Calculated properties

## C18H13FO2 (P21)
r2SCAN+rVV10 results
average electron effective mass: 18.00 m0

## BaHfGe<sub>2</sub>O<sub>7</sub> (C2, monoclinic)
r2SCAN shifted to the HSE06 gap results
direct absorption edge (α = 1 μm⁻¹): 5.80 eV
computed energy difference ΔE (absorption onset minus band gap): 0.31 eV
direct absorption edge (α = 10 μm⁻¹): 6.66 eV
α at 589 nm (direct transitions only): 0.00 per μm
theoretical maximum power conversion efficiency of a 0.5 μm thick solar cell from direct absorption: 0.0 %

## Zr<sub>5</sub>Ru<sub>4</sub>Ir (P4/mmm, tetragonal)
r2SCAN meta-GGA results
elastic constant C<sub>11</sub>: 324 GPa
elastic constant C<sub>12</sub>: 134 GPa
elastic constant C<sub>13</sub>: 125 GPa
elastic constant C<sub>33</sub>: 339 GPa
elastic constant C<sub>44</sub>: 67.4 GPa
elastic constant C<sub>66</sub>: 69.2 GPa

## Hf<sub>4</sub>AgIn (Cmmm, orthorhombic)
r2SCAN meta-GGA results
imaginary part of the interband dielectric function at 0.5 eV: 48
imaginary part of the interband dielectric function at 0.75 eV: 42
imaginary part of the interband dielectric function at 1 eV: 31
imaginary part of the interband dielectric function at 1.25 eV: 26
imaginary part of the interband dielectric function at 1.5 eV: 26
imaginary part of the interband dielectric function at 2 eV: 23

## Fe(PO4)F (C2/c)
r2SCAN+U results
average net Bader charge per Fe atom: 2.13 e
average net Bader charge per P atom: 3.89 e
average net Bader charge per O atom: -1.33 e
average net Bader charge per F atom: -0.72 e

## ScNiRuZn (Pmmm, orthorhombic)
r2SCAN meta-GGA results
Ni–Zn nearest-neighbor distance: 2.63 Å
Sc–Ru nearest-neighbor distance: 2.63 Å

## La<sub>2</sub>Rh<sub>3</sub>Al<sub>5</sub> (Ibam, orthorhombic)
r2SCAN meta-GGA results
B<sub>0</sub>: 108 GPa

## K<sub>3</sub>NaIrO<sub>6</sub> (R-3c, rhombohedral)
r2SCAN meta-GGA results
formation energy relative to the convex hull: 23 meV atom⁻¹
cohesive energy of the solid: 3.82 eV atom⁻¹
density: 4.10 g/cc
DFT+SOC formation energy: -1.302 eV atom⁻¹

## CsAgVBr<sub>6</sub> (C2, monoclinic)
r2SCAN+U+rVV10 results
electron DOS mass m<sub>de</sub>: 10 m0
effective density of states in the conduction band at 300 K: 8.3e+20 cm^-3
energy of the next same-spin conduction band above the lowest conduction band: 0.70 eV
m<sub>h</sub>: 4.4 m0
m*<sub>DOS</sub>,h: 4.3 m0
N<sub>V</sub> (300 K): 2.3e+20 cm^-3

## C<sub>15</sub>H<sub>10</sub>ClNO<sub>2</sub> (P-1, triclinic)
r2SCAN+rVV10 shifted to the HSE06 gap results
refractive index in the long-wavelength limit: 1.85
ε<sub>inf</sub>: 3.42
n(589 nm): 1.94
long-wavelength birefringence: 0.395
birefringence at 589 nm: 0.484
direct absorption edge (α = 1 μm⁻¹): 2.57 eV

## CsRbUO<sub>4</sub> (I4mm, tetragonal)
r2SCAN meta-GGA results
electron DOS mass m<sub>de</sub>: 48 m0
effective density of states in the conduction band at 300 K: 8.5e+21 cm^-3
gap to the next-higher conduction band: 0.08 eV
m<sub>h</sub>: 2.4 m0
m*<sub>DOS</sub>,h: 2.4 m0
N<sub>V</sub> (300 K): 9.4e+19 cm^-3

## Ca<sub>5</sub>CuAg<sub>4</sub> (P4/mmm, tetragonal)
r2SCAN meta-GGA results
average net Bader charge per Ca atom: 1.32 e
average net Bader charge per Cu atom: -1.34 e
average net Bader charge per Ag atom: -1.32 e

## Rb<sub>2</sub>GeTeSe<sub>2</sub> (C2/m, monoclinic)
r2SCAN+rVV10 shifted to the HSE06 gap results
RI at 589 nm (along b): 2.18
principal refractive index at 589 nm (49° from a): 2.32
principal index of refraction at λ = 589 nm with vibration direction 14° from c: 2.55

## Li5Zr3S8 (R-3m)
r2SCAN meta-GGA results
imaginary part of the interband dielectric function at 3 eV: 4.3
imaginary part of the interband dielectric function at 5 eV: 5.9

## La<sub>2</sub>YCu<sub>9</sub> (R-3m, rhombohedral)
r2SCAN meta-GGA results
CIE L*: 83
a*: 0.00
colour coordinate b*: 6
chroma in the CIE L*a*b* colour space: 6

## Sr<sub>2</sub>Pt<sub>4</sub>Ge<sub>3</sub>Bi (P-4m2, tetragonal)
r2SCAN meta-GGA results
reflectance at 450 nm: 46 %
reflectance at 550 nm: 55 %
reflectance at 633 nm: 58 %
reflectance at 650 nm: 59 %